Calculated properties

* amorphous indium zinc oxide with an atomic In:Zn ratio of 5:1, In atom (bonded to 6 O; 3.98 Å from the defect) at an O vacancy (charge +2; the missing O was bonded to 3 In; nearest metals In at 2.3 Å, In at 2.5 Å, In at 3.2 Å, In at 3.6 Å and In at 3.7 Å): r2SCAN (remark: such values missed their lab check, which had only other elements; a learned potential made the glass; includes a lasting rearrangement of the glass; the sign means little, as η is near 1) ¹¹⁵In NQCC (C_Q) 64 MHz, quadrupole asymmetry parameter η 0.94
* amorphous In-Ga oxide (In:Ga = 2:1), In atom (bonded to 6 O; to 5 O without the defect; 3.92 Å from the defect) at an O vacancy (charge +2; the missing O was bonded to 2 In and 1 Ga; nearest metals Ga at 2.0 Å, In at 2.3 Å, In at 2.5 Å, Ga at 2.7 Å and In at 3.0 Å): LAK on r²SCAN geometries (remark: such values missed their lab check, which had only other elements; a learned potential made the glass) ¹¹⁵In NQCC (C_Q) -175 MHz
* amorphous In-Zn oxide (In:Zn = 2:1), In atom (bonded to 5 O; 3.85 Å from the defect) at an O vacancy with one H 3.3 Å away (charge -1; as H on metal; the missing O was bonded to 3 In and 1 Zn; the metals nearest to the vacant site are In at 1.8 Å, In at 1.9 Å, In at 2.0 Å, In at 3.4 Å and In at 3.5 Å): LAK on r²SCAN geometries (remark: such values missed their lab check, which had only other elements; a learned potential made the glass; metals trap two of the electrons, and in HSE06 such forms are almost never as stable as charge +1) ¹¹⁵In NQCC (C_Q) 179 MHz
* amorphous multicomponent oxide with In, Ga and Zn cations in a mole ratio of 3:2:1, In atom (bonded to 6 O at 2.11 to 2.64 Å), defect-free quenched configuration #3: r2SCAN (remark: such values missed their lab check, which had only other elements; a learned potential made the glass) ¹¹⁵In NQCC (C_Q) 268 MHz, quadrupole asymmetry parameter η 0.87
* amorphous indium gallium oxide with an atomic In:Ga ratio of 3:1, In atom (bonded to 5 O; to 6 O without the defect; 3.92 Å from the defect) at an O vacancy holding one H (charge -1; as H on metal; the missing O was bonded to 2 In and 2 Ga; nearest metals Ga at 1.8 Å, In at 2.3 Å, In at 2.6 Å, Ga at 3.4 Å and Ga at 3.5 Å): r2SCAN (remark: such values missed their lab check, which had only other elements; a learned potential made the glass; the structure isn't a minimum in HSE06; it may ionize in a larger cell; metals trap two of the electrons, and in HSE06 such forms are almost never as stable as charge +1; includes a lasting rearrangement of the glass) ¹¹⁵In NQCC (C_Q) 290 MHz, quadrupole asymmetry parameter η 0.31